vdW-DF-cx run on trigonal Cu2BaGeS4 (P3121) finished: formation enthalpy = -0.88 eV per atom